First-principles data

Within r²SCAN, Hf1 N2 Tb1 (R-3m) (remark: 4f levels left out) is found to have a theoretical band gap of 0.00 eV.

As1 Sc1 Te1 (Pnma) was studied in rev-vdW-DF2, where its theoretical band gap equals 0.19 eV.

Within HSE, BVO (BiVO4) (Pbcn) is found to have a theoretical band gap of 3.66 eV.

Rb5O2F (Cmcm) was studied in HSE, where its theoretical band gap equals 1.40 eV.

Within HSE, Gd1 O9 V3 (P2_1/m) is found to have a theoretical band gap of 2.00 eV.

Within HSE, Cu1 Nd4 Te3 (Cmmm) (remark: 4f levels left out) is found to have a theoretical band gap of 0.00 eV.

K2 Sn1 Te3 (P-1) was studied in HSE, where its theoretical band gap equals 1.03 eV.

Within HSE, Cl6 Cs4 V1 (R-3c) is found to have a theoretical band gap of 3.86 eV.

Within r²SCAN, ScRu2 (P63/mmc) is found to have a theoretical band gap of 0.00 eV. In the lab, ScRu2 (P63/mmc) shows a band gap of 0 eV (C14, a metal, no gap).

Within DD-r²SCANH with spin-orbit coupling, Cu2 In2 Mg1 S5 (Cm) is found to have a theoretical band gap of 1.32 eV.

Within HSE, ordered Mg0.5Zn0.5S (P-4m2) is found to have a theoretical band gap of 3.85 eV.

As7 Au1 In8 S32 (P1) was studied in HSE, where its theoretical band gap equals 1.00 eV.